We ran r²SCAN+rVV10 on tetragonal (P42/nmc) Hf0.75Zr0.25O2 with Ti on 3.12% of the cation sites (stress-free, one quasi-random Hf23Zr8TiO64 cell) and found that its Bader charge of Ti (average) is 2.32 e, its Bader charge of Hf (average) is 2.74 e, its Bader charge of Zr (average) is 2.70 e and its Bader charge of O (average) is -1.36 e.

We ran r²SCAN+rVV10 on (Ca, Ti)-codoped w-GaN with Ca on 16.7% and Ti on 16.7% of cation sites (film orientation (0001), +2% biaxial strain, Ga32Ca8Ti8N48 simulation cell, one quasi-random structure) and found that its Bader charge of Ti (average) is 2.02 e.